Computed values

Compound, Symmetry, Method, Remark, Formation energy [eV/atom]
Mg3ZnSi2S8, R-3m, AM05, doubtful: it includes the strain energy of another functional's geometry, -0.83
Pd-Ni-Ga compound PdNiGa2, P4/mmm, PET-OMat-S (machine-learned potential), -, -0.44
La-Au compound LaAu5, F-43m, r2SCAN+rVV10, -, -0.53
Sc-Zr-Ir compound ScZrIr2, P4/mmm, r2SCAN+rVV10, -, -1.03
SrCa3S4, P4/mmm, BEEF-vdW, -, -2.27
Ag-In compound Ag5In, R32, GGA-PBEsol, -, -0.05
Sc2Se2Te, R-3m, r2SCAN+SOC, doubtful: it includes the strain energy of another functional's geometry, -1.72
IrSiTe, P21/c, r²SCAN, -, -0.55